First-principles data

We ran DFT (r2SCAN) on interstitial O at the coincidence interface of tetragonal MoSi2(110) with Ti(0001) (Γ = 1/0.71 atoms/nm², 4:9 interface supercell, twisted by 0.1°, Ti lattice strained 2.8% and 2.5%) (remark: this method missed its lab check; an idealized interface, with no sites tried inside the Ti; the conductor would break within itself first) and found that its free-surface minus interface segregation energy per solute atom (Rice-Wang, negative = embrittling), with the solute on the Ti fracture surface is -1.36 eV and its ΔW$_{sep}$ (solute on the Ti fracture surface) is -0.31 J/m^2.
When Cu at the Σ13 (431)[-111] STGB in bcc Mo (solute concentration at the boundary of 1 atom/1.01 nm²) is calculated with RPBE (remark: only its sign in r2SCAN was checked against measurements), the Rice-Wang ΔW$_{sep}$ per solute, most favorable free-surface site on either side of the fracture (< 0 embrittling) is -0.67 eV.
We ran DFT (PBEsol) on interstitial O at the Σ5 (310)[001] symmetric tilt grain boundary in CsCl-type RuAl (one solute atom per 0.84 nm²) (remark: not checked against measurements) and found that its Rice-Wang ΔW$_{sep}$ per solute, most favorable free-surface site on either side of the fracture (< 0 embrittling) is -0.86 eV.
We ran RPBE on Al impurity at the coincidence-matched Ru(0001)/Ta(110) (bcc) heterointerface (Γ = 1/0.76 atoms/nm², 6:5 interface supercell, twisted by 19.5°, Ta lattice strained 0.2% and -1.8%) (remark: the same calculation in r2SCAN missed its lab check; an idealized interface, with no sites tried inside the Ta; the conductor would break within itself first) and found that its free-surface minus interface segregation energy per solute atom (Rice-Wang, negative = embrittling), with the solute on the Ta fracture surface is 0.82 eV.
When P at the Cu(111)/TaN(0001) coincidence interface with N-terminated WC-type TaN (one solute per 0.66 nm² of interface, lattice-matched at 4:3 surface cells with a 30° twist, mismatch strain of -0.6% and -0.6% taken up by TaN) is calculated with DFT (r2SCAN) (remark: this method missed its lab check; an idealized interface, with no sites tried inside the TaN; the fracture surfaces are metastable), the free-surface minus interface segregation energy per solute atom (Rice-Wang, negative = embrittling), with the solute on the Cu fracture surface is -0.56 eV and the ΔW$_{sep}$ (solute on the Cu fracture surface) is -0.14 J/m^2.
We ran DFT (PBEsol) on interstitial B at the coincidence interface of NiAl(110) with Ru(0001) (one solute atom per 0.93 nm², matched at 8:15 surface cells, rotated by 30°, Ru strained by -0.2% and -2.2%) (remark: the same calculation in r2SCAN missed its lab check; an idealized interface, with no sites tried inside the Ru; the conductor would break within itself first) and found that its Rice-Wang change in cleavage work per impurity atom (negative when embrittling), impurity left on the NiAl side of the cleaved interface is 0.93 eV.
We ran RPBE on H in hcp Ru at the symmetric tilt grain boundary with boundary plane (10-12) and rotation axis [1-210] (solute concentration at the boundary of 1 atom/0.69 nm²) (remark: only its sign in r2SCAN was checked against measurements) and found that its Rice-Wang ΔW$_{sep}$ per solute, most favorable free-surface site on either side of the fracture (< 0 embrittling) is -0.77 eV.
We ran RPBE on Ru at the Σ5 (210)[001] symmetric tilt grain boundary in fcc Rh (one solute atom per 0.81 nm²) (remark: only its sign in r2SCAN was checked against measurements) and found that its Rice-Wang ΔW$_{sep}$ per solute, most favorable free-surface site on either side of the fracture (< 0 embrittling) is 0.01 eV.
When S substituting for Ni at the metastable form of the coincidence interface of NiAl(110) with N-terminated wurtzite AlN(000-1) (one solute atom per 0.93 nm², matched at 8:11 surface cells, rotated by 12.4°, AlN strained by 3.7% and -2.7%) is calculated with DFT (PBEsol) (remark: the same calculation in r2SCAN missed its lab check; an idealized interface, with no sites tried inside the AlN; the clean interface may be only metastable; a lower, rearranged form isn't counted; the conductor would break within itself first; the fracture surfaces are metastable), the Rice-Wang change in cleavage work per impurity atom (negative when embrittling), impurity left on the NiAl side of the cleaved interface is -1.88 eV.
When ruthenium at the coincidence-lattice interface between Cu(111) and the N-terminated (000-1) face of wurtzite-structure AlN (one solute per 0.72 nm² of interface, lattice-matched at 13:9 surface cells with a 13.9° twist, mismatch strain of -2.2% and -2.2% taken up by AlN) is calculated with DFT (PBEsol) (remark: the same calculation in r2SCAN missed its lab check; an idealized interface, with no sites tried inside the AlN; the fracture surfaces are metastable; a lower, rearranged form isn't counted; the conductor would break within itself first; includes a transfer of charge that parted faces wouldn't have), the Rice-Wang change in cleavage work per impurity atom (negative when embrittling), impurity left on the AlN side of the cleaved interface is -1.23 eV.
We ran DFT (r2SCAN) on Al segregant at the Ti-terminated Rh(111)/TiN(111) coincidence interface (one solute per 1.00 nm² of interface, lattice-matched at 16:13 surface cells with a 13.9° twist, mismatch strain of -0.4% and -0.4% taken up by TiN) (remark: this method missed its lab check; an idealized interface, with no sites tried inside the TiN; the conductor would break within itself first) and found that its free-surface minus interface segregation energy per solute atom (Rice-Wang, negative = embrittling), with the solute on the Rh fracture surface is -0.33 eV and its ΔW$_{sep}$ (solute on the Rh fracture surface) is -0.05 J/m^2.
When Ti at the Σ9 (111)/(-1-15)[1-10] asymmetric tilt grain boundary in fcc Cu (one solute atom per 1.00 nm²) is calculated with RPBE (remark: only its sign in r2SCAN was checked against measurements), the Rice-Wang ΔW$_{sep}$ per solute, most favorable free-surface site on either side of the fracture (< 0 embrittling) is 0.11 eV.
We ran DFT (r2SCAN) on the As atom occupying an interfacial Si site in the CoSi$_2$(111)/3C-SiC(111) coincidence structure (both slabs Si-terminated) (one solute per 1.10 nm² of interface, lattice-matched at 9:13 surface cells with a 13.9° twist, mismatch strain of 1.5% and 1.5% taken up by SiC) (remark: this method missed its lab check; an idealized interface, with no sites tried inside the SiC; includes a transfer of charge that parted faces wouldn't have) and found that its Rice-Wang change in cleavage work per impurity atom (negative when embrittling), impurity left on the SiC side of the cleaved interface is -0.62 eV and its change in interfacial work of separation ΔW$_{sep}$ per area, solute on the SiC side after fracture is -0.09 J/m^2.
When interstitial F at the coincidence interface of tetragonal WSi$_2$(110) with Ti-terminated TiN(111) (one solute per 0.71 nm² of interface, lattice-matched at 4:9 surface cells with a 0.2° twist, mismatch strain of 1.2% and 0.4% taken up by TiN) is calculated with DFT (r2SCAN) (remark: this method missed its lab check; an idealized interface, with no sites tried inside the TiN; the conductor would break within itself first), the Rice-Wang change in cleavage work per impurity atom (negative when embrittling), impurity left on the TiN side of the cleaved interface is -3.89 eV and the change in interfacial work of separation ΔW$_{sep}$ per area, solute on the TiN side after fracture is -0.88 J/m^2.
When interstitial hydrogen at the (111) twin boundary in NiSi (MnP structure type) (solute concentration at the boundary of 1 atom/1.14 nm²) is calculated with RPBE (remark: not checked against measurements; the cut leaves faces that lie above the crystal's plain ones), the Rice-Wang ΔW$_{sep}$ per solute, most favorable free-surface site on either side of the fracture (< 0 embrittling) is -0.95 eV.
We ran DFT (r2SCAN) on interstitial F at the coincidence interface of B20 CoSi(001) with O-terminated α-quartz SiO2(0001) (one solute per 1.54 nm² of interface, lattice-matched at 8:7 surface cells with a 0° twist, mismatch strain of 2.9% and 1.8% taken up by SiO$_2$) (remark: this method missed its lab check; an idealized interface, with no sites tried inside the SiO2; the partner has distorted; may not be fully relaxed; the host has moments that may be an artifact; the interface was relaxed in a higher electronic state; the conductor would break within itself first; the fracture surfaces are metastable; the bare oxygen-rich face may have a lower form) and found that its Rice-Wang change in cleavage work per impurity atom (negative when embrittling), impurity left on the CoSi side of the cleaved interface is -1.00 eV and its change in interfacial work of separation ΔW$_{sep}$ per area, solute on the CoSi side after fracture is -0.10 J/m^2.
When sigma-5 (210)[001] symmetric tilt grain boundary in fcc Ir with Ag impurity (solute concentration at the boundary of 1 atom/0.83 nm²) is calculated with DFT (r2SCAN) (remark: only its sign was checked against measurements; the fracture surfaces are metastable), the Rice-Wang ΔW$_{sep}$ per solute, most favorable free-surface site on either side of the fracture (< 0 embrittling) is -1.39 eV and the ΔW$_{sep}$ (solute at its lowest-energy fracture-surface site) is -0.27 J/m^2.
We ran DFT (PBEsol) on O at the coincidence interface of Ru(0001) with Ti-terminated TiN(111) (one solute atom per 1.01 nm², matched at 16:13 surface cells, rotated by 13.9°, TiN strained by 0.3% and 0.3%) (remark: the same calculation in r2SCAN missed its lab check; an idealized interface, with no sites tried inside the TiN; the conductor would break within itself first) and found that its Rice-Wang change in cleavage work per impurity atom (negative when embrittling), impurity left on the TiN side of the cleaved interface is -3.05 eV.
We ran DFT (r2SCAN) on Al-substituting S at the [001] symmetric tilt Σ5 (310) grain boundary in CsCl-type NiAl (solute concentration at the boundary of 1 atom/0.78 nm²) (remark: not checked against measurements; a lower, rearranged form isn't counted; the host has moments that may be an artifact) and found that its ΔW$_{sep}$ per solute atom (Rice-Wang), as-cleaved solute site, negative for embrittlement is -1.16 eV, its work of separation with solute minus that without, per area (solute not moved to another surface site after cleavage) is -0.24 J/m^2 and its surface segregation energy from a substitutional site in bulk NiAl, solute left at its as-cleaved site (negative if bound) is -2.83 eV.
We ran DFT (PBEsol) on Ni substituting for Al at the (101)[010] symmetric tilt grain boundary in θ-CuAl2 (one solute atom per 0.92 nm²) (remark: not checked against measurements; a lower structure of the clean boundary exists) and found that its ΔW$_{sep}$ per solute atom (Rice-Wang), as-cleaved solute site, negative for embrittlement is 0.83 eV.
When S substituting for Al at the coincidence interface of RuAl(110) with Ti-terminated TiN(111) (one solute atom per 1.64 nm², matched at 13:21 surface cells, rotated by 11.3°, TiN strained by 1.7% and -1.2%) is calculated with RPBE (remark: the same calculation in r2SCAN missed its lab check; an idealized interface, with no sites tried inside the TiN; the conductor would break within itself first), the Rice-Wang change in cleavage work per impurity atom (negative when embrittling), impurity left on the TiN side of the cleaved interface is -0.80 eV.
When S at the Mo(110)/α-quartz SiO$_2$(0001) coincidence interface with O-terminated SiO$_2$ (one solute per 1.19 nm² of interface, lattice-matched at 17:6 surface cells with a 4.7° twist, mismatch strain of -0.9% and -4.3% taken up by SiO$_2$) is calculated with RPBE (remark: the same calculation in r2SCAN missed its lab check; an idealized interface, with no sites tried inside the SiO2; the partner has distorted; the conductor would break within itself first; the fracture surfaces are metastable; the bare oxygen-rich face may have a lower form), the free-surface minus interface segregation energy per solute atom (Rice-Wang, negative = embrittling), with the solute on the Mo fracture surface is -2.16 eV.
We ran DFT (PBEsol) on interstitial H at the coincidence interface of RuAl(110) with Si-terminated 3C-SiC(111) (one solute per 1.64 nm² of interface, lattice-matched at 13:20 surface cells with a 16.1° twist, mismatch strain of 0.8% and -1.3% taken up by SiC) (remark: the same calculation in r2SCAN missed its lab check; an idealized interface, with no sites tried inside the SiC; includes a transfer of charge that parted faces wouldn't have) and found that its Rice-Wang change in cleavage work per impurity atom (negative when embrittling), impurity left on the SiC side of the cleaved interface is -1.05 eV.
When H at the coincidence interface of Ru(0001) with β-Si3N4(0001) (one solute atom per 1.58 nm², matched at 25:3 surface cells, rotated by 30°, Si3N4 strained by 2.6% and 2.6%) is calculated with DFT (r2SCAN) (remark: this method missed its lab check; an idealized interface, with no sites tried inside the Si3N4; may not be fully relaxed), the free-surface minus interface segregation energy per solute atom (Rice-Wang, negative = embrittling), with the solute on the Ru fracture surface is -0.26 eV and the ΔW$_{sep}$ (solute on the Ru fracture surface) is -0.03 J/m^2.
We ran RPBE on substitutional Si on Sc sites at the Al$_3$Sc(111)/O-terminated α-quartz SiO$_2$(0001) coincidence interface (one solute per 0.87 nm² of interface, lattice-matched at 3:4 surface cells with a 30° twist, mismatch strain of 1.7% and 1.7% taken up by SiO$_2$) (remark: the same calculation in r2SCAN missed its lab check; an idealized interface, with no sites tried inside the SiO2; the partner has distorted; a lower structure may exist; the conductor would break within itself first; the fracture surfaces are metastable; the bare oxygen-rich face may have a lower form) and found that its Rice-Wang change in cleavage work per impurity atom (negative when embrittling), impurity left on the Al$_3$Sc side of the cleaved interface is -0.18 eV.
When Mo substituting for Rh at the Σ3 (112)[1-10] symmetric tilt grain boundary in CsCl-type RhAl (one solute atom per 0.87 nm²) is calculated with RPBE (remark: not checked against measurements), the Rice-Wang ΔW$_{sep}$ per solute, most favorable free-surface site on either side of the fracture (< 0 embrittling) is 0.85 eV.
We ran DFT (PBEsol) on C at the Ir(111)/TaN(0001) coincidence interface with N-terminated WC-type TaN (one solute per 1.02 nm² of interface, lattice-matched at 16:13 surface cells with a 13.9° twist, mismatch strain of 2.7% and 2.7% taken up by TaN) (remark: the same calculation in r2SCAN missed its lab check; an idealized interface, with no sites tried inside the TaN; the fracture surfaces are metastable) and found that its free-surface minus interface segregation energy per solute atom (Rice-Wang, negative = embrittling), with the solute on the Ir fracture surface is -0.97 eV.
When W-site Al at the symmetric tilt grain boundary with (103) boundary plane and [010] tilt axis in C11b WSi$_2$ (solute concentration at the boundary of 1 atom/1.00 nm²) is calculated with DFT (r2SCAN) (remark: not checked against measurements), the Rice-Wang ΔW$_{sep}$ per solute, most favorable free-surface site on either side of the fracture (< 0 embrittling) is -2.64 eV, the ΔW$_{sep}$ (solute at its lowest-energy fracture-surface site) is -0.42 J/m^2 and the solute segregation energy to the free surface of WSi$_2$, substitutional bulk reference, most favourable site on either fracture surface (negative favours segregation) is -3.72 eV.
When interstitial H at the coincidence interface of C54 TiSi2(001) with Si-terminated 3C-SiC(111) (1 solute atom/0.59 nm², supercell matching 3:7 surface cells, rotation θ = 10.7°, ε(SiC) = 1.6%, 1%, with a < b < c) is calculated with RPBE (remark: the same calculation in r2SCAN missed its lab check; an idealized interface, with no sites tried inside the SiC; includes a transfer of charge that parted faces wouldn't have), the Rice-Wang change in cleavage work per impurity atom (negative when embrittling), impurity left on the SiC side of the cleaved interface is -1.76 eV.
When substitutional B on the Si sublattice at the Σ5 (310)/[001] STGB in fluorite CoSi$_2$ (solute concentration at the boundary of 1 atom/0.89 nm²) is calculated with DFT (r2SCAN) (remark: not checked against measurements; the host has moments that may be an artifact; the fracture surfaces are metastable), the Rice-Wang ΔW$_{sep}$ per solute, most favorable free-surface site on either side of the fracture (< 0 embrittling) is 0.21 eV, the ΔW$_{sep}$ (solute at its lowest-energy fracture-surface site) is 0.04 J/m^2 and the solute segregation energy to the free surface of CoSi$_2$, substitutional bulk reference, most favourable site on either fracture surface (negative favours segregation) is -1.78 eV.
When ruthenium at the coincidence interface of copper (111) with silicon-terminated 3C-SiC(111) (one solute per 0.72 nm² of interface, lattice-matched at 13:9 surface cells with a 13.9° twist, mismatch strain of -1.4% and -1.4% taken up by SiC) is calculated with DFT (r2SCAN) (remark: this method missed its lab check; an idealized interface, with no sites tried inside the SiC; the conductor would break within itself first), the free-surface minus interface segregation energy per solute atom (Rice-Wang, negative = embrittling), with the solute on the Cu fracture surface is 1.15 eV and the ΔW$_{sep}$ (solute on the Cu fracture surface) is 0.26 J/m^2.
When Al-site Zn at the [001] symmetric tilt Σ5 (210) boundary in the L1₂ intermetallic Al$_3$Sc (solute concentration at the boundary of 1 atom/1.12 nm²) is calculated with DFT (r2SCAN) (remark: not checked against measurements), the Rice-Wang ΔW$_{sep}$ per solute, most favorable free-surface site on either side of the fracture (< 0 embrittling) is 0.20 eV, the ΔW$_{sep}$ (solute at its lowest-energy fracture-surface site) is 0.03 J/m^2 and the solute segregation energy to the free surface of Al$_3$Sc, substitutional bulk reference, most favourable site on either fracture surface (negative favours segregation) is -0.11 eV.